Simulation summary

Formula	Case	Method	Remark	Result
a shorted capacitor of monoclinic (P21/c) ZrO2 (001) between O-ended IrO2(100) electrodes	8 cation planes thick, clamped to the polar phase's lattice, twofold axis a along the polar phase's long axis, rutile IrO2 strained to fit the film, single domain	PBEsol on r²SCAN+rVV10 geometries	the same calculation in HSE06 missed its lab check; an electrode reconstructed	mean electron SBH of the two contacts 1.67 eV; (Φp,top + Φp,bottom)/2 1.96 eV
MFM capacitor at V = 0 (film: Pca21 Hf0.5Zr0.5O2 (001), both electrodes: IrO2 (100) with O termination)	8 cation planes thick, ordered alloy, rutile IrO2 strained to fit the film, abrupt single-domain model, polarization counted from cubic fluorite, with 1/2 O removed for each outermost cation at its top interface, polarized toward the top interface	LDA on r²SCAN+rVV10 geometries	the same calculation in HSE06 missed its lab check; an electrode reconstructed; the film became distorted at an interface	Schottky barrier for electrons ΦBn (P away from the contact) 3.09 eV; electron Schottky barrier height with polarization pointing toward the interface 1.36 eV; Schottky barrier for holes ΦBp (P away from the contact) 0.89 eV; hole Schottky barrier height with polarization pointing toward the interface 2.62 eV
a shorted capacitor of wurtzite Al0.67Sc0.33N (0001) between Mo(110) electrodes	8 cation planes thick, ordered alloy with zigzag chains of the rarer cation, bcc Mo strained to fit the film, abrupt single-domain model, with 1/3 N removed for each outermost cation at its top interface, polarized toward the top interface	r²SCAN+rVV10	the same calculation in HSE06 missed its lab check	Schottky barrier for electrons ΦBn (P away from the contact) 1.08 eV; electron Schottky barrier height with polarization pointing toward the interface 1.02 eV; Schottky barrier for holes ΦBp (P away from the contact) 2.23 eV; hole Schottky barrier height with polarization pointing toward the interface 2.29 eV
shorted capacitor of wurtzite Al0.67Sc0.33N (0001) on Pt(111) and under Ti(0001)	8 cation planes thick, ordered alloy with zigzag chains of the rarer cation, fcc Pt and hcp Ti strained to fit the film, single domain, polarized away from the top interface	RPBE on r²SCAN+rVV10 geometries	the same calculation in HSE06 missed its lab check; an electrode reconstructed; an interface reacted	Schottky barrier for electrons ΦBn (P away from the contact) 0.99 eV; electron Schottky barrier height with polarization pointing toward the interface 2.06 eV; Schottky barrier for holes ΦBp (P away from the contact) 2.16 eV; hole Schottky barrier height with polarization pointing toward the interface 1.09 eV
wurtzite Zn0.67Mg0.33O(0001) capacitor with short-circuited Au(111) electrodes	8 cation planes thick, ordered alloy with zigzag chains of the rarer cation, fcc Au strained to fit the film, abrupt single-domain model	HSE06 band edges on the r²SCAN+rVV10 line-up	this method missed its lab check; an electrode reconstructed	Schottky barrier for electrons ΦBn (P away from the contact) 1.56 eV; electron Schottky barrier height with polarization pointing toward the interface 0.92 eV; Schottky barrier for holes ΦBp (P away from the contact) 1.91 eV; hole Schottky barrier height with polarization pointing toward the interface 2.55 eV
Ir(111)/Pca2_1-Hf0.5Zr0.5O2(111)/Ir(111) junction in short circuit	6 cation planes thick, ordered alloy, fcc Ir strained to fit the film, abrupt single-domain model, polarization counted from cubic fluorite, with 1/2 N added for each outermost cation at its top interface, polarized toward the top interface	TASK on r²SCAN+rVV10 geometries	the same calculation in HSE06 missed its lab check	Schottky barrier for electrons ΦBn (P away from the contact) 2.58 eV; electron Schottky barrier height with polarization pointing toward the interface 2.74 eV; Schottky barrier for holes ΦBp (P away from the contact) 2.75 eV; hole Schottky barrier height with polarization pointing toward the interface 2.59 eV
metal-ferroelectric-metal stack of (001)-oriented P4mm PbZr0.5Ti0.5O3 and Cr(001) electrodes at zero bias	17 cation planes thick, ending in (Zr,Ti)O2, ordered alloy, bcc Cr strained to fit the film, abrupt single-domain model	RPBE on r²SCAN+rVV10 geometries	the same calculation in HSE06 missed its lab check; carriers spilled into the film in r2SCAN+rVV10, so barriers and fields reflect a pinned band edge, not the interface	Schottky barrier for electrons ΦBn (P away from the contact) 0.52 eV; electron Schottky barrier height with polarization pointing toward the interface -0.10 eV; Schottky barrier for holes ΦBp (P away from the contact) 1.98 eV; hole Schottky barrier height with polarization pointing toward the interface 2.60 eV
a shorted capacitor of wurtzite AlN (0001) between Pt(111) electrodes	8 cation planes thick, fcc Pt strained to fit the film, abrupt single-domain model, with 1/3 H added for each outermost cation at its top interface, polarized toward the top interface	HSE06 band edges on the r²SCAN+rVV10 line-up	this method missed its lab check; an electrode reconstructed	Schottky barrier for electrons ΦBn (P away from the contact) 3.59 eV; electron Schottky barrier height with polarization pointing toward the interface 3.47 eV; Schottky barrier for holes ΦBp (P away from the contact) 2.07 eV; hole Schottky barrier height with polarization pointing toward the interface 2.19 eV
a shorted capacitor of polar (Pca21) Hf0.5Zr0.5O2 (001) between O-ended RuO2(100) electrodes	8 cation planes thick, ordered alloy, rutile RuO2 strained to fit the film, abrupt single-domain model, polarization counted from cubic fluorite, with 1/2 O added and 1/2 H added for each outermost cation at its top interface, polarized toward the top interface	TASK on r²SCAN+rVV10 geometries	the same calculation in HSE06 missed its lab check; sensitive to spin	Schottky barrier for electrons ΦBn (P away from the contact) 4.32 eV; electron Schottky barrier height with polarization pointing toward the interface 4.47 eV; Schottky barrier for holes ΦBp (P away from the contact) 1.07 eV; hole Schottky barrier height with polarization pointing toward the interface 0.92 eV
ferroelectric Pca2_1 Hf0.5Zr0.5O2(001) film sandwiched between Pd(111) electrodes under short-circuit conditions	8 cation planes thick, ordered alloy, fcc Pd strained to fit the film, abrupt single-domain model, polarization counted from cubic fluorite	TASK on r²SCAN+rVV10 geometries	the same calculation in HSE06 missed its lab check; the electrode is strained by up to 5.4%	Schottky barrier for electrons ΦBn (P away from the contact) 2.77 eV; electron Schottky barrier height with polarization pointing toward the interface 3.47 eV; Schottky barrier for holes ΦBp (P away from the contact) 2.57 eV; hole Schottky barrier height with polarization pointing toward the interface 1.87 eV
ferroelectric Pca2_1 Hf0.5Zr0.5O2(001) film sandwiched between Mo(110) electrodes under short-circuit conditions	8 cation planes thick, ordered alloy, bcc Mo strained to fit the film, abrupt single-domain model, polarization counted from cubic fluorite, with Zn in place of all the outermost cations and 1 O removed for each outermost cation at its top interface, polarized away from the top interface	LDA on r²SCAN+rVV10 geometries	the same calculation in HSE06 missed its lab check	Schottky barrier for electrons ΦBn (P away from the contact) 2.07 eV; electron Schottky barrier height with polarization pointing toward the interface 1.08 eV; Schottky barrier for holes ΦBp (P away from the contact) 1.94 eV; hole Schottky barrier height with polarization pointing toward the interface 2.93 eV
a shorted capacitor of wurtzite Zn0.67Mg0.33O (0001) between Zr-ended ZrB2(0001) electrodes	8 cation planes thick, ordered alloy with zigzag chains of the rarer cation, AlB2-type ZrB2 strained to fit the film, single domain	PBEsol with a finer k-mesh on r²SCAN+rVV10 geometries	the same calculation in HSE06 missed its lab check; an interface reacted; sensitive to the k-mesh; carriers spilled into the film in r2SCAN+rVV10, so barriers and fields reflect a pinned band edge, not the interface	Schottky barrier for electrons ΦBn (P away from the contact) -0.71 eV; electron Schottky barrier height with polarization pointing toward the interface -0.25 eV; Schottky barrier for holes ΦBp (P away from the contact) 2.30 eV; hole Schottky barrier height with polarization pointing toward the interface 1.85 eV